Computed values

In3PAsSb in P3m1 by PBEsol → average volume per atom 29.3 Å^3/atom